Simulation summary

r²SCAN+rVV10//rev-vdW-DF2 run on reaction Rh(EtCp)(CO)2(g) + 37/4 O2(g) → Rh(s) + 7 CO2(g) + 2 CO(g) + 9/2 H2O(g) (remark: this method missed its lab check, putting depositions too far uphill) finished: ΔE_rxn (electronic) = -36.23 eV, Gibbs free energy of reaction at 200 °C and 1 bar partial pressure of each gas = -38.08 eV, Gibbs free energy of reaction at 300 °C and 1 bar partial pressure of each gas = -38.49 eV, Gibbs free energy of reaction at 400 °C and 1 bar partial pressure of each gas = -38.90 eV
r²SCAN+rVV10//rev-vdW-DF2 run on reaction Ru(Me-amd)2(CO)2(g) + SiH4(g) → Ru(s) + SiH3N(C(CH3)(NCH3))(CH3)(g) + CH3NHCHCH2(g) + CH2NH(g) + 2 CO(g), Me-amd: N,N'-dimethylacetamidinate (remark: this method missed its lab check, putting depositions too far uphill) finished: ΔE_rxn (electronic) = 2.83 eV, Gibbs free energy of reaction at 200 °C and 1 bar partial pressure of each gas = 0.50 eV, Gibbs free energy of reaction at 300 °C and 1 bar partial pressure of each gas = 0.04 eV, Gibbs free energy of reaction at 400 °C and 1 bar partial pressure of each gas = -0.42 eV
r²SCAN+rVV10//rev-vdW-DF2 run on Mo(s) formation from Mo(CH2CHCHCH2)3(g) and 6 HCHO(g) with 6 C2H2(g), 6 CO(g) and 9 H2(g) as by-products (remark: this method missed its lab check, putting depositions too far uphill) finished: ΔE_rxn (electronic) = 16.75 eV, Gibbs free energy of reaction at 200 °C and 1 bar partial pressure of each gas = 5.05 eV, Gibbs free energy of reaction at 300 °C and 1 bar partial pressure of each gas = 3.06 eV, Gibbs free energy of reaction at 400 °C and 1 bar partial pressure of each gas = 1.04 eV
RPBE//rev-vdW-DF2 run on reaction Ir(acac)(CO)2(g) + 12 N2O(g) → Ir(s) + 7 CO2(g) + 3/2 H2(g) + 12 N2(g) + 2 H2O(g), acac: acetylacetonate (remark: this method missed its lab check, putting depositions too far uphill) finished: ΔE_rxn (electronic) = -29.31 eV, Gibbs free energy of reaction at 200 °C and 1 bar partial pressure of each gas = -36.51 eV, Gibbs free energy of reaction at 300 °C and 1 bar partial pressure of each gas = -37.83 eV, Gibbs free energy of reaction at 400 °C and 1 bar partial pressure of each gas = -39.18 eV